First-principles data

Formula  Space group  Method  Result
cesium lithium hafnium sulfide CsLiHf2S5  #8  r²SCAN+rVV10  volume 27.6 Å³ per atom
strontium nickel germanide SrNiGe  #62  r2SCAN  magnetic moment 0.00 μB per atom